Simulation summary

crystal & method & reaction enthalpy at 298 K [eV] \\
\hline
the reaction Ru(CH2CHCHCH2)(CO)3(g) + 4 O2(g) → Ru(s) + 4 CO2(g) + 3 CO(g) + 3 H2(g) & CCSD(T) with measured sublimation enthalpies & -15.76 \\